Calculated properties

Crystal  Space group  System  Method  Remark  Ionization energy [eV]
Ga₂AlP₂Sb  Cm  (010) surface plane, 4.0-Å-thick slab  r2SCAN  -  5.6
InAl₄P₃Sb₂  R3m  (112̄0) surface plane, 4.1-Å-thick slab  sX-LDA  -  6.0
AlBNP  P3m1  (112̄0) surface plane, 7.9-Å-thick slab  BEEF-vdW  -  5.5
In₂AlAs₃  C2  (100) surface plane, 18.9-Å-thick slab  HSE06  -  5.4
α-Zr₂N₂S  -  (112̄0) surface plane, 3.6-Å-thick slab  LDA  -  5.0
GaAl2As3  Cmc21  (010) surface, 10.4 Å film  HSEsol  -  5.7
CoC₄N₂H₄Cl₂  Cmmm  2D slab, 1 ML  rVV10  doubtful  4.6
BaSiTe₃  P1̄  (100) surface plane, 11.3-Å-thick slab  SCAN+rVV10  -  4.9